With vdW-DF3-opt1, we obtain for the (001) surface plane of monoclinic V3Ti2C4 (C2/m) (thickness t = 6.3 Å) a calculated band gap of 0.00 eV.
With hybrid DFT (HSE06), we obtain for Mg substituting for Sb in Cu3SbSe4 (I-42m) (1 in 4) a density of states within about 0.4 eV of the Fermi level of 0.342 states/eV per atom.
With HISS+SOC, we obtain for a two-dimensional crystal of orthorhombic ordered GaTe0.5Se0.5 (Pnma) (number of layers: 1) an electron affinity of 3.61 eV.
With hybrid DFT (HSE06), we obtain for tetragonal Nb8Sc (I4/mmm) a formation energy of 0.07 eV per atom.